{"formula": "missing oxygen atom in an amorphous InGaZnO4 network quenched at 3 K/ps", "case": "site average, O bonded to 2×In + 2×Ga", "xc": "r²SCAN", "remark": "a learned potential made the glass; not checked against measurements", "energy relative to the average O site (charge +2) [eV]": -0.13}